Q: What does DFT (LDA) give for a two-dimensional structure of ordered HfTe₀.₅Se₁.₅ (#164) (2 ML)?
A: The work function is 5.30 eV.